First-principles data

When a single In atom on unsupported monolayer hexagonal BN with one B vacancy at 2% equibiaxial tensile strain is calculated with r2SCAN+rVV10 (remark: not checked against measurements), the barrier to pass through the sheet from where it lands is 0.71 eV.